First-principles data

HfCp(NMe2)3 adsorbed on bare Rh(111), non-dissociative adsorption, θ = 1.01 nm⁻²; r2SCAN+rVV10; shortest adsorbate–surface N–Rh distance: 2.14 Å; largest-magnitude change in Hf-N bond length on adsorption (signed): 0.138 Å; largest-magnitude change in Hf-C bond length on adsorption (signed): 0.121 Å; largest-magnitude change in C-N bond length on adsorption (signed): 0.019 Å